formula  space group  case  theory  result
Hf5Te  C2/m, No. 12  -  r²SCAN  average DOS within approximately ±0.2 eV of the Fermi level 0.731 states/eV per atom
LuCaSeS  R3m, No. 160  -  HSE12s  average DOS within approximately ±0.2 eV of the Fermi level 0.299 states/eV per atom; average electron speed at the Fermi level 7.051 10⁵ m/s
In3MgBa2  Cm, No. 8  -  N12  average DOS within approximately ±0.2 eV of the Fermi level 0.567 states/eV per atom
TaSrN2  R-3m, No. 166  on the lattice of CaTaN2  PBEsol+SOC  average DOS within approximately ±0.2 eV of the Fermi level 0.338 states/eV per atom; average electron speed at the Fermi level 5.831 10⁵ m/s